Calculated properties

- a-InGaZnO4 obtained at a quenching rate of 270 K ps⁻¹, Zn atom (bonded to 3 O; to 4 O without the defect; 1.77 Å from the defect) at an O vacancy (charge 0; the missing O was bonded to 1 In and 2 Zn; nearest metals Zn at 1.4 Å, In at 1.7 Å, Zn at 1.8 Å, In at 3.2 Å and Zn at 3.5 Å): DFT-r2SCAN (remark: such values missed their lab check; a learned potential made the glass; the structure isn't a minimum in HSE06) zinc-67 quadrupolar coupling C_Q -31.4 MHz, asymmetry parameter of the nuclear quadrupole interaction 0.88